DFT results

Calculations on the (110) surface plane of ScPt5Zn4 (space group P4/mmm) (thickness t = 6.1 Å) with HSE yield a workfunction of 4.40 eV.